Calculated properties

HISS run on AlS6ScZn3 (R3m, rhombohedral) finished: calculated min. direct gap = 2.168 eV
PET-OMat-S (machine-learned potential) run on AuZnZr2 (Pmmm, orthorhombic) finished: heat of formation = -0.40 eV/atom
PBEsol run on CN3Nb2V2 (Pm, monoclinic) finished: DOS near E_F (about ±0.2 eV) = 0.549 states/eV per atom, G_H = 145.8 GPa, polycrystalline Young's modulus (Hill) = 371.3 GPa, polycrystalline Poisson's ratio ν (Hill average) = 0.273, polycrystalline longitudinal sound velocity = 7.982 km/s, shear sound speed (polycrystalline) = 4.460 km/s
HSE06 run on IrPt5 (C2/m, monoclinic) finished: mean atomic volume = 15.0 Å^3/atom